Calculated properties

Compound & Symmetry & Method & Remark & Energy of formation [eV per atom] \\
\hline
Rb2CdZnBi2 & P-6m2 & LAK & - & -0.40 \\
Ni4InSn7 & Amm2 & PBEsol & - & -0.20 \\
Ga6P3Sb2As & Cm & PBEsol & - & -0.25 \\
ScVB4 & P6/mmm & WC & doubtful: it includes the strain energy of another functional's geometry & -0.92 \\
BaSrAlTaO6 & F-43m & PBEsol & - & -3.14 \\
CaNb2Ru3 & P4/mmm & LDA & doubtful: it includes the strain energy of another functional's geometry & -0.16 \\
Mg2HgO3 & P-6m2 & PBEsol & - & -1.76 \\
HfAgSi & P-6m2 & PBEsol+SOC & - & -0.33 \\
Sr2Mn2OSe2F2 & I4/mmm & PBEsol & - & -2.17 \\
PtCuAl2 & Fm-3m & HSE06 & - & -0.77 \\
Pb4CdTeSe4 & I4/m & LDA & - & -0.45 \\
Sn5GeSiC & Pm & PBEsol & - & 0.39 \\